First-principles data

Within rev-vdW-DF2, dicobalt hexacarbonyl tert-butylacetylene adsorbed on bare W(110) (coverage 0.67 per nm², intact) (remark: partly dissociated, with a bond stretched by over 18%) is found to have a shortest adsorbate–surface C–W distance of 2.10 Å.